First-principles data

crystal; symmetry; method; maximum atomic magnetic moment μ_max [μB]; Js [T]; lowest energy among non-FM spin configurations, referenced to FM [meV per magnetic atom]
monoclinic FeSiO2(OH)2; Pm, monoclinic; r2SCAN+U; 3.40; 0.00; -39